DFT results

formula, space group, theory, remark, energy of formation [eV per atom]
CdZnSSe, P3m1, PBE+D3(BJ), doubtful: it includes the strain energy of another functional's geometry, -0.61
hafnium germanate, P-4m2, PBE, -, -2.31
Sc₂Mn₂Fe₂O₉, P2₁/c, PBE+U, -, -2.36
RhPtAl₂, P4/mmm, PET-OMat-S (machine-learned potential), -, -1.00